DFT results

Compound & Symmetry & Theory & Incompressibility [GPa] \\
\hline
GaGe2Sb & I-42d & MACE-MPA-0 (machine-learned potential) & 47 \\
ordered Hf0.5Ti0.5N & No. 164 & SevenNet-0 (machine-learned potential) & 279 \\